Calculated properties

Crystal; Symmetry; Functional; Result
trigonal ordered Hg0.25Mg0.75S0.75Se0.25; P3m1; PET-OMat-S+D3(BJ) (machine-learned potential); formation energy -1.10 eV per atom
cubic Ge5C3; P-43m; r2SCAN+D3(BJ); volume 14.4 Å³ per atom